Simulation summary

Task: estimate the r²SCAN result for the Mo_Cu-C_i pair in Cu (No. 225) (108-site supercell, pair separation 1.88 Å, 4 common host neighbors, C coordinated by 5 Cu).
Answer: nearest C–Cu separation 1.91 Å